{"formula": "triclinic Ir3Sc5", "sg": "P-1, triclinic", "xc": "MS-B86bl", "electronic DOS in a window of about ±0.4 eV centered on the Fermi energy [states/eV per atom]": 0.687}